Simulation summary

Task: estimate the the study of a defect (r²SCAN, against HSE06's band edges, with one trapped carrier's self-interaction removed) result for Hg on Sn's site in Al2SnO5 in Cmcm.
Answer: formation energy of the defect with the Fermi level at mid-gap, under growth conditions that favour it 2.81 eV

Task: estimate the the study of a defect (r²SCAN, against HSE06's band edges) result for interstitial Fe in Ir3Si5 in P21/c.
Answer: formation energy of the defect with the Fermi level at mid-gap, under growth conditions that favour it 1.21 eV and midgap interstitial formation energy E_form relative to the elemental phase 1.04 eV

Q: What does the study of a defect (r²SCAN, against HSE06's band edges) give for Fe on Si's site in Hf7SiO16 in P1?
A: The formation energy of the defect with the Fermi level at mid-gap, under growth conditions that favour it is -1.82 eV.

Q: What does the study of a defect (r²SCAN, against HSE06's band edges) give for Be on Si's site in 2H-SiC in P63mc?
A: The formation energy of the defect with the Fermi level at mid-gap, under growth conditions that favour it is 2.48 eV.

Task: estimate the the study of a defect (r²SCAN, against HSE06's band edges, with one trapped carrier's self-interaction removed) result for the Li interstitial (Li_i) in GeSi7O16 in P3_121.
Answer: formation energy of the defect with the Fermi level at mid-gap, under growth conditions that favour it 0.15 eV and Li_i formation energy (EF at midgap, elemental Li reference) -2.17 eV

Q: What does the study of a defect (r²SCAN, against HSE06's band edges, with one trapped carrier's self-interaction removed) give for the Na interstitial (Na_i) in pyrochlore Sc2Ge2O7?
A: The formation energy of the defect with the Fermi level at mid-gap, under growth conditions that favour it is 3.56 eV and the midgap interstitial formation energy E_form relative to the elemental phase is 1.47 eV.

Task: estimate the the study of a defect (r²SCAN+rVV10, against HSE06's band edges) result for a Cr atom occupying an In lattice site (Cr_In) in InAs.
Answer: formation energy of the defect with the Fermi level at mid-gap, under growth conditions that favour it 1.38 eV

Q: What does the study of a defect (r²SCAN+rVV10, against HSE06's band edges) give for the Co interstitial (Co_i) in BaSn2S3 in P2_1/m?
A: The formation energy of the defect with the Fermi level at mid-gap, under growth conditions that favour it is 1.43 eV and the midgap interstitial formation energy E_form relative to the elemental phase is 1.34 eV.